Within PBE+D3(BJ), molybdenum vanadium rhenium sulfide (Mo2VReS8) [No. 25] is found to have an electronic DOS in a window of about ±0.4 eV centered on the Fermi energy of 0.404 states/eV per atom.